First-principles data

When an isolated pair of neutral La and Re atoms (lowest electronic state found, relative to the separate atoms) is calculated with scalar-relativistic CCSD(T) (remark: not checked against measurements; less sure, as one determinant describes the pair poorly), the interaction energy (1 Å apart) is 316.3 eV.

When an O atom (bonded to 2 In and 1 Ga; 3.08 Å from the defect) at an O vacancy (charge 0; the missing O was bonded to 1 In and 2 Ga; nearest metals In at 1.5 Å, Ga at 1.9 Å, In at 3.2 Å, Ga at 3.2 Å and Ga at 3.4 Å) in amorphous InGaO_x (In/Ga = 2/1) is calculated with r²SCAN (remark: not checked against measurements; a learned potential made the glass; includes a lasting rearrangement of the glass; with the core hole its sign may differ), the initial-state O 1s binding-energy shift (relative to its element's mean in the defect-free film) is -0.39 eV and the initial-state O 1s binding-energy shift (relative to the same atom without the defect) is -0.22 eV.

We ran r²SCAN on an O atom (bonded to 4 In; 3.37 Å from the defect) at an O vacancy holding one H (charge +1; as H on metal; the missing O was bonded to 4 In; nearest metals In at 2.0 Å, In at 2.4 Å, In at 2.5 Å, In at 2.6 Å and In at 3.4 Å) in In<sub>2</sub>O<sub>3</sub> in the amorphous phase (remark: such values missed their lab check; a learned potential made the glass; the sign means little, as η is near 1) and found that its quadrupole coupling C_Q of ¹⁷O is -1.26 MHz and its field-gradient asymmetry η is 0.93.

When an O atom (bonded to 2 In and 1 Zn; 2.95 Å from the defect) at interstitial H (charge -1; as a hydroxyl; nearest metals In at 2.5 Å, In at 2.6 Å, Ga at 2.6 Å, In at 2.6 Å and In at 2.8 Å) in amorphous In-Ga-Zn oxide (In:Ga:Zn = 3:2:1) is calculated with HSE06 on r2SCAN geometries (remark: such values missed their lab check; a learned potential made the glass; it may ionize in a larger cell; metals trap two of the electrons, and in HSE06 such forms are almost never as stable as charge +1), the quadrupole coupling C_Q of ¹⁷O is 4.25 MHz.

When Zn_Al near the a-Al<sub>2</sub>O<sub>3</sub>/a-InGaZnO<sub>4</sub> interface (site in the amorphous Al<sub>2</sub>O<sub>3</sub> film, 5.0 Å off interface 1, CN = 5 (O)) is calculated with r²SCAN (remark: one site in one model; one charge is only metastable; the glass itself may hold the carrier; the same calculation in HSE06 missed its lab check), the transition level above valence band of amorphous InGaZnO4 (+1/0) is -0.11 eV.

When a complex of a Ge dopant on a Zr site and a Sr dopant on a Zr site in monoclinic zirconium(IV) oxide (space group No. 14) (charge -1, spin 1/2, about C1 symmetry, nucleus: Sr with 7 O at 2.29 to 2.57 Å, part of the defect, 4.45 Å from the atom with the most spin) is calculated with r2SCAN on HSE06 geometries (remark: this charge is never the stable one; the sign means little, as η is near 1), the quadrupole coupling eQVzz/h of ⁸⁷Sr is -86.4 MHz.

When the reaction O-H* + Sn(iPr)(NMe2)3 → O-Sn(iPr)(NMe2)2* + HNMe2 (first ligand exchange) on hydroxylated α-Al<sub>2</sub>O<sub>3</sub>(0001), with 15.3 bridging OH per nm² (computational cell spanning 1.37 nm^2) is calculated with r2SCAN+rVV10 (remark: the saddle may be that of another motion; charges from the smooth valence density), the Bader charge of the reacting H atom at the transition state is 0.59 e, the Bader charge of the reacting Sn atom at the transition state is 1.88 e and the Bader charge of the reacting N atom at the transition state is -1.25 e.

We ran PBEsol on the band of the C-H stretch of CH bonded to two O (one mode per cell) at the reacting site after the step O-HfCl3* + HCOOH → O-HfCl2(O2CH)* + HCl (earlier: HfCl4 binds at O-H and loses Cl as HCl) on hydroxylated α-cristobalite SiO<sub>2</sub>(101) (single silanols, 4.9 OH/nm²) (slab model with a cell area of 1.6 nm²) (remark: such values missed their lab check in r2SCAN+rVV10; another conformer than in r2SCAN+rVV10; the product may have lower forms) and found that its harmonic wavenumber is 2993 cm-1.

We ran r2SCAN on r2SCAN+rVV10 geometries on one H2 molecule in Si-rich a-SiN:H with 13 at.% H (Si<sub>52</sub>N<sub>56</sub>H<sub>16</sub> model) (at the limiting aperture of a single model cell, centered 1.35 Å from the closest atom of the undeformed glass, with a nearest contact of 1.55 Å from diffusant H to network H) (remark: not checked against measurements; the glass is a bond-switching model; what the saddle joins is unconfirmed; a lower path may be missing; the top is approximate, as no saddle converged) and found that its barrier to permeation (highest point of the easiest path through the glass, relative to the free gas) is 2.23 eV and its barrier to diffusion (highest point of the easiest path through the glass, relative to the lowest site) is 2.21 eV.

We ran RPBE//r2SCAN+rVV10 on the reaction ZrH* + F* + SiH4(g) → ZrH2* + SiH3F(g) at the added Zr atom (originally bonded to 6 F) on β-phase ZrF<sub>4</sub>(100) with a single added ZrF<sub>4</sub> unit (in-plane supercell area: 1.54 nm2) (remark: not checked against measurements) and found that its reaction energy of the ligand's uptake is 1.25 eV.

We ran rev-vdW-DF2 on the reaction Ru(tmm)(CO)3* → Ru(CO)3* + tmm* on Ru(10-15) precovered with 2.4 tmm per nm² (1.69 nm² cell, tmm: trimethylenemethane) (remark: this method missed its lab check on clean surfaces' barriers; the barrier may be far too high, as the path may not begin at the reactant's lowest pose) and found that its energy of the transition state relative to the gas-phase reactant is -2.63 eV.

When BH<sub>3</sub>(ads) → BH<sub>2</sub>(ads) + H(ads) on Ir(111) at a B precoverage of 21.3 nm⁻² (periodic surface cell of 1.03 square nanometres) is calculated with rev-vdW-DF2 (remark: this method missed its lab check on clean surfaces' barriers; the surface itself rearranges; the layer rearranges into a higher form than its reference, and a lower one may exist; the search may have missed a lower arrangement of the layer), the activation barrier from the adsorbed reactant is 0.31 eV, the reverse activation barrier from the separately adsorbed products is 1.13 eV and the energy of the transition state relative to the gas-phase reactant is -2.04 eV.

When an N dangling bond (backed by three Ga) near the interface of HfO<sub>2</sub> on GaN(0001) (1.1 Å into the GaN from interface 2, the N face, (000-1), of GaN against HfO2, total charge 0, reaction: N• + H2 → N-H + H) is calculated with r²SCAN (remark: one path at one site in one model; not checked against measurements), the reaction energy from separated reactants to separated products is 0.13 eV.

When a complex of a Be dopant on an Al site and the H interstitial in aluminium nitride (most stable configuration of each charge state) is calculated with r²SCAN (remark: the pair may not be bound; not checked against measurements), the lowest principal value of the elastic dipole (positive if it expands the crystal) (charge -2, Fermi level at the valence band top) is -8.1 eV, the middle principal value of the elastic dipole (positive if it expands the crystal) (charge -2, Fermi level at the valence band top) is 6.0 eV and the highest principal value of the elastic dipole (positive if it expands the crystal) (charge -2, Fermi level at the valence band top) is 6.4 eV.

When the reaction Si-H + HBr → Si-Br + H2 of one molecule with one Si-H bond in hydrogenated amorphous silicon carbide (SiC:H) with 42% H (modelled as Si40C44H60) (at one 1.48 Å bond picked as typical, with the attacked Si bonded to 1 H, 1 C and 2 Si, and the leaving H to 1 Si) is calculated with r2SCAN+rVV10 (remark: not checked against measurements; the glass is a bond-switching model; other bonds change too; the molecule is no longer intact at the start; includes a lasting rearrangement of the glass), the energy of the molecule beside the bond before it reacts (relative to the free gas and the empty glass) is -0.24 eV.

When a complex of the C interstitial and a vacancy on the Al sublattice in titanium trialuminide (space group No. 139) (V_Al on the 2b site, D0₂₂ type) is calculated with RPBE (remark: not checked against measurements), the formation energy relative to that of C's most stable site (extreme Al-rich limit, where a native defect costs no energy) is 1.93 eV, the formation energy relative to that of C's most stable site (extreme Ti-rich limit, where a native defect costs no energy) is 1.34 eV and the formation energy relative to that of C's most stable site (chemical potentials midway between their two extremes) is 1.64 eV.